DFT results

Compound  System  Method  Remark  d_Cd–C (3 nearest C) [Å]  Cd–C stretching force constant for the 3 nearest C neighbors [eV/Å²]  4th shortest Cd–C interatomic distance [Å]  Spring constant along the line from cadmium to the 4th closest carbon atom [eV/Å²]
4H-SiC  substitutional Cd on the Si site, 4H polytype, hexagonal (h) Si site, charge +1, 3 unpaired electrons  DFT-HSE06  its small supercell probably lowers the symmetry; from a small supercell, whose images affect the defect strongly  2.16  7.2  2.18  6.4